DFT results

amorphous Si oxide / DFT (r2SCAN) (remark: a learned potential made the glass) / static dielectric constant ε_0: 3.70
a-Al0.66Nb0.34O1.84 / DFT (r2SCAN) (remark: a learned potential made the glass) / static dielectric constant ε_0: 12.3
amorphous silicon strontium oxynitride (Sr/(Si+Sr) = 0.07, N/(N+O) = 0.67) / DFT (r2SCAN) (remark: a learned potential made the glass) / static dielectric constant ε_0: 8.30
amorphous Hf58La25Nb17 oxide / DFT (r2SCAN) (remark: a learned potential made the glass) / static dielectric constant ε_0: 20.9
a-In0.5Sn0.29Mg0.21O1.54 / DFT (r2SCAN) (remark: a learned potential made the glass) / static dielectric constant ε_0: 15.5
amorphous silicon yttrium aluminum oxynitride (Y/(Si+Y+Al) = 0.09, Al/(Si+Y+Al) = 0.06, N/(N+O) = 0.37) / DFT (r2SCAN) (remark: a learned potential made the glass) / static dielectric constant ε_0: 6.59
a-Se0.51Si0.24Ge0.15Sb0.1 / DFT (r2SCAN) (remark: a learned potential made the glass) / static dielectric constant ε_0: 10.9
amorphous W40Pb22Te38 oxide / DFT (r2SCAN) (remark: a learned potential made the glass) / static dielectric constant ε_0: 18.1
amorphous Al53Nb36Si11 oxide / DFT (r2SCAN) (remark: a learned potential made the glass) / static dielectric constant ε_0: 12.1
amorphous 39.1Al2O3–37.7HfO2–17.4SiO2–5.8La2O3 (mol%) / DFT (r2SCAN) (remark: a learned potential made the glass) / static dielectric constant ε_0: 12.0
a-Al0.7Si0.3O1.65 / DFT (r2SCAN) (remark: a learned potential made the glass) / static dielectric constant ε_0: 9.24
a-In0.34Ga0.29Sn0.27Si0.1O1.69 / DFT (r2SCAN) (remark: a learned potential made the glass) / static dielectric constant ε_0: 13.3